First-principles data

ordered Ta₀.₅Nb₀.₅C in P4/mmm, No. 123 by DFT (PBEsol) (remark: doubtful: it includes the strain energy of another functional's geometry) -> formation energy -0.65 eV/atom
HfTa₂Mo₃C₆ in Pm, No. 6, +5.4% shear strain between [001] and [010] by PET-OMat-S (machine-learned potential) -> energy relative to the unstrained cell 15.48 meV/atom, shear stress 8.948 GPa
Ta₃VO₁₀ in Amm2, No. 38, +1.6% biaxial strain in the (001) plane, other dimensions held by PET-OMAD-S (machine-learned potential) -> energy relative to the unstrained cell 5.228 meV/atom, mean in-plane stress, positive in tension 3.132 GPa
BaCa₂Sn₃O₉ in P4/mmm, No. 123 by optB88-vdW -> calculated smallest direct gap 1.339 eV